Simulation summary

| formula | space group | experiment | functional | refractive index | birefringence |
|---|---|---|---|---|---|
| Hf2B2O7 | Pnma | - | r2SCAN, of the electrons alone, at long wavelengths | 1.981 | 0.044 |
| HfGe2O6 | P-31m | - | PBEsol, of the electrons alone, at long wavelengths | 2.129 | 0.014 |
| AlBa2NbO6 | Fm-3m | - | r2SCAN, of the electrons alone, at long wavelengths | 2.129 | 0.000 |
| NiO6Ta2 | P4_2/mnm | - | HSE06, on the structure from r2SCAN+U, of the electrons alone, at long wavelengths | 2.192 | 0.101 |
| Ca6HfO8 | Fm-3m | - | HSE06, of the electrons alone, at long wavelengths | 1.792 | 0.000 |
| GeO2 | Cm | GeO2 (amorphous): refractive index 1.607 (at 589 nm); GeO2 (hexagonal, P3121): size of the birefringence 0.04 | r2SCAN, of the electrons alone, at long wavelengths | 1.985 | 0.092 |
| Pb2Al6SnSi6O24 | P-3 | - | r2SCAN, of the electrons alone, at long wavelengths | 1.709 | 0.003 |